[LAK with a full core hole on r²SCAN geometries] Ga2O3 in the amorphous phase, O atom (neighbours Ga at 1.83 Å (which has 4 O), Ga at 1.85 Å (4 O), Ga at 1.86 Å (5 O); 2.79 Å from the defect) at an O vacancy (charge +2; the missing O was bonded to 2 Ga; nearest metals Ga at 2.5 Å, Ga at 2.9 Å, Ga at 3.2 Å, Ga at 3.4 Å and Ga at 3.6 Å), 1 eV broadening, energy scale calibrated to ZnO's measured peak (remark: not checked against measurements; a learned potential made the glass; includes a lasting rearrangement of the glass): peak cross-section of the O K-edge absorption (1st of 3 peaks) = 1.50 Mb, peak cross-section of the O K-edge absorption (2nd of 3 peaks) = 0.96 Mb, peak cross-section of the O K-edge absorption (3rd of 3 peaks) = 0.69 Mb
[r²SCAN with a full core hole] non-crystalline In-Zn oxide of metal composition In:Zn = 1:1, O atom (neighbours Zn at 1.90 Å (which has 4 O), Zn at 1.91 Å (4 O), Zn at 1.94 Å (4 O), Zn at 2.36 Å (5 O)), defect-free, quenched sample 5, 1 eV broadening, energy scale calibrated to ZnO's measured peak (remark: not checked against measurements; a learned potential made the glass): peak cross-section of the O K-edge absorption (1st of 4 peaks) = 1.23 Mb, peak cross-section of the O K-edge absorption (2nd of 4 peaks) = 0.72 Mb, peak cross-section of the O K-edge absorption (3rd of 4 peaks) = 0.52 Mb, peak cross-section of the O K-edge absorption (4th of 4 peaks) = 0.48 Mb
[LAK with a full core hole on r²SCAN geometries] non-crystalline Ga-Zn oxide of metal composition Ga:Zn = 5:1, O atom (neighbours Ga at 1.84 Å (which has 4 O), Ga at 1.88 Å (5 O), Ga at 1.94 Å (4 O)), defect-free, quenched sample 1, 1 eV broadening, energy scale calibrated to ZnO's measured peak (remark: not checked against measurements; a learned potential made the glass): peak cross-section of the O K-edge absorption (1st of 3 peaks) = 1.30 Mb, peak cross-section of the O K-edge absorption (2nd of 3 peaks) = 0.93 Mb, peak cross-section of the O K-edge absorption (3rd of 3 peaks) = 0.90 Mb
[r²SCAN with a full core hole] amorphous In-Ga-Zn oxide (In:Ga:Zn = 2:3:1), O atom (neighbours Ga at 1.82 Å (which has 4 O), Zn at 1.94 Å (4 O), In at 2.13 Å (5 O)), defect-free, quenched sample 5, 1 eV broadening, energy scale calibrated to ZnO's measured peak (remark: not checked against measurements; a learned potential made the glass): peak cross-section of the O K-edge absorption (1st of 2 peaks) = 0.97 Mb, peak cross-section of the O K-edge absorption (2nd of 2 peaks) = 0.95 Mb
[r²SCAN with a full core hole] amorphous In-Zn oxide (In:Zn = 5:1), O atom (neighbours Zn at 1.89 Å (which has 4 O), In at 2.13 Å (6 O), In at 2.19 Å (6 O), In at 2.23 Å (5 O)), defect-free, quenched sample 5, 1 eV broadening, energy scale calibrated to ZnO's measured peak (remark: not checked against measurements; a learned potential made the glass): peak cross-section of the O K-edge absorption (1st of 2 peaks) = 1.15 Mb, peak cross-section of the O K-edge absorption (2nd of 2 peaks) = 0.87 Mb
[r²SCAN with half a core hole] amorphous In-Ga-Zn-O (In:Ga:Zn = 2:1:3), O atom (neighbours Zn at 1.90 Å (which has 4 O), Zn at 1.99 Å (5 O), In at 2.18 Å (5 O), Ga at 2.19 Å (5 O)), defect-free, quenched sample 2, 1 eV broadening, energy scale calibrated to ZnO's measured peak (remark: not checked against measurements; a learned potential made the glass): peak cross-section of the O K-edge absorption (1st of 2 peaks) = 1.13 Mb, peak cross-section of the O K-edge absorption (2nd of 2 peaks) = 1.05 Mb
[r²SCAN with a full core hole] amorphous In-Ga-Zn-O (In:Ga:Zn = 10:1:1), O atom (neighbours Zn at 1.91 Å (which has 4 O), In at 2.11 Å (6 O), In at 2.14 Å (6 O)), defect-free, quenched sample 6, 1 eV broadening, energy scale calibrated to ZnO's measured peak (remark: not checked against measurements; a learned potential made the glass): peak cross-section of the O K-edge absorption (1st of 3 peaks) = 0.90 Mb, peak cross-section of the O K-edge absorption (2nd of 3 peaks) = 0.94 Mb, peak cross-section of the O K-edge absorption (3rd of 3 peaks) = 0.36 Mb
[LAK with a full core hole on r²SCAN geometries] amorphous In-Ga-Zn oxide (In:Ga:Zn = 1:3:6), O atom (neighbours Zn at 1.92 Å (which has 4 O), Zn at 1.92 Å (4 O), Zn at 1.96 Å (4 O), In at 2.15 Å (6 O); 2.64 Å from the defect) at an O vacancy (charge +2; the missing O was bonded to 1 Ga and 2 Zn; nearest metals Zn at 2.3 Å, Zn at 2.4 Å, Ga at 2.5 Å, Zn at 2.9 Å and Ga at 3.0 Å), 1 eV broadening, energy scale calibrated to ZnO's measured peak (remark: not checked against measurements; a learned potential made the glass): peak cross-section of the O K-edge absorption (1st of 3 peaks) = 0.64 Mb, peak cross-section of the O K-edge absorption (2nd of 3 peaks) = 1.04 Mb, peak cross-section of the O K-edge absorption (3rd of 3 peaks) = 0.84 Mb
[r²SCAN with a full core hole] amorphous In-Ga-Zn-O (In:Ga:Zn = 1:4:1), O atom (neighbours Ga at 1.90 Å (which has 4 O), Ga at 1.93 Å (5 O), Ga at 2.01 Å (5 O), Zn at 2.05 Å (4 O); 2.34 Å from the defect) at an O vacancy (charge 0; the missing O was bonded to 1 In, 1 Ga and 2 Zn; nearest metals Zn at 1.7 Å, In at 1.7 Å, Zn at 1.8 Å, Ga at 2.4 Å and Ga at 3.6 Å), 1 eV broadening, energy scale calibrated to ZnO's measured peak (remark: not checked against measurements; a learned potential made the glass): peak cross-section of the O K-edge absorption (1st of 3 peaks) = 1.55 Mb, peak cross-section of the O K-edge absorption (2nd of 3 peaks) = 0.56 Mb, peak cross-section of the O K-edge absorption (3rd of 3 peaks) = 0.55 Mb
[r²SCAN with half a core hole] a-InGaZnO4 model prepared by cooling at 3 K/ps, O atom (neighbours In at 2.06 Å (which has 5 O), Zn at 2.07 Å (5 O), In at 2.19 Å (6 O), In at 2.55 Å (6 O)), defect-free, quenched sample 6, 1 eV broadening, energy scale calibrated to ZnO's measured peak (remark: not checked against measurements; a learned potential made the glass): peak cross-section of the O K-edge absorption (1st of 4 peaks) = 1.11 Mb, peak cross-section of the O K-edge absorption (2nd of 4 peaks) = 0.99 Mb, peak cross-section of the O K-edge absorption (3rd of 4 peaks) = 0.47 Mb, peak cross-section of the O K-edge absorption (4th of 4 peaks) = 0.46 Mb
[r²SCAN with a full core hole] amorphous In-Ga-Zn-O (In:Ga:Zn = 3:1:1), O atom (neighbours Ga at 1.86 Å (which has 4 O), Zn at 2.06 Å (5 O), In at 2.34 Å (6 O), In at 2.48 Å (5 O)), defect-free, quenched sample 6, 1 eV broadening, energy scale calibrated to ZnO's measured peak (remark: not checked against measurements; a learned potential made the glass): peak cross-section of the O K-edge absorption (1st of 3 peaks) = 1.29 Mb, peak cross-section of the O K-edge absorption (2nd of 3 peaks) = 0.79 Mb, peak cross-section of the O K-edge absorption (3rd of 3 peaks) = 0.41 Mb
[LAK with a full core hole on r²SCAN geometries] amorphous In-Ga oxide (In:Ga = 3:1), O atom (neighbours In at 2.08 Å (which has 5 O), In at 2.11 Å (6 O), In at 2.12 Å (6 O)), defect-free, quenched sample 5, 1 eV broadening, energy scale calibrated to ZnO's measured peak (remark: not checked against measurements; a learned potential made the glass): peak cross-section of the O K-edge absorption (1st of 3 peaks) = 1.13 Mb, peak cross-section of the O K-edge absorption (2nd of 3 peaks) = 0.60 Mb, peak cross-section of the O K-edge absorption (3rd of 3 peaks) = 0.78 Mb
[LAK with a full core hole on r²SCAN geometries] non-crystalline Ga-Zn oxide of metal composition Ga:Zn = 1:2, O atom (neighbours Zn at 1.91 Å (which has 4 O), Zn at 1.93 Å (4 O), Zn at 2.02 Å (4 O), Zn at 2.03 Å (4 O)), defect-free, quenched sample 7, 1 eV broadening, energy scale calibrated to ZnO's measured peak (remark: not checked against measurements; a learned potential made the glass): peak cross-section of the O K-edge absorption (1st of 2 peaks) = 1.23 Mb, peak cross-section of the O K-edge absorption (2nd of 2 peaks) = 0.34 Mb
[LAK with a full core hole on r²SCAN geometries] non-crystalline Ga-Zn oxide of metal composition Ga:Zn = 2:1, O atom (neighbours Ga at 1.85 Å (which has 4 O), Ga at 1.92 Å (4 O), Ga at 1.96 Å (5 O); 2.21 Å from the defect) at an O vacancy (charge +2; the missing O was bonded to 3 Ga; nearest metals Ga at 2.0 Å, Ga at 2.2 Å, Ga at 2.4 Å, Zn at 3.1 Å and Ga at 3.1 Å), 1 eV broadening, energy scale calibrated to ZnO's measured peak (remark: not checked against measurements; a learned potential made the glass): peak cross-section of the O K-edge absorption (1st of 2 peaks) = 1.44 Mb, peak cross-section of the O K-edge absorption (2nd of 2 peaks) = 0.39 Mb
[r²SCAN with a full core hole] amorphous In-Ga-Zn-O (In:Ga:Zn = 1:3:2), O atom (neighbours Zn at 1.94 Å (which has 4 O), Zn at 2.01 Å (4 O), Zn at 2.06 Å (4 O), In at 2.17 Å (6 O)), defect-free, quenched sample 8, 1 eV broadening, energy scale calibrated to ZnO's measured peak (remark: not checked against measurements; a learned potential made the glass): peak cross-section of the O K-edge absorption (1st of 2 peaks) = 1.13 Mb, peak cross-section of the O K-edge absorption (2nd of 2 peaks) = 0.91 Mb
[r²SCAN with a full core hole] non-crystalline In-Ga oxide of metal composition In:Ga = 1:5, O atom (neighbours Ga at 1.81 Å (which has 4 O), Ga at 1.84 Å (4 O), Ga at 2.04 Å (3 O); 2.94 Å from the defect) at an O vacancy (charge 0; the missing O was bonded to 4 Ga; nearest metals Ga at 1.5 Å, Ga at 2.0 Å, Ga at 2.3 Å, Ga at 2.4 Å and Ga at 3.3 Å), 1 eV broadening, energy scale calibrated to ZnO's measured peak (remark: not checked against measurements; a learned potential made the glass): peak cross-section of the O K-edge absorption (1st of 3 peaks) = 1.08 Mb, peak cross-section of the O K-edge absorption (2nd of 3 peaks) = 0.72 Mb, peak cross-section of the O K-edge absorption (3rd of 3 peaks) = 0.43 Mb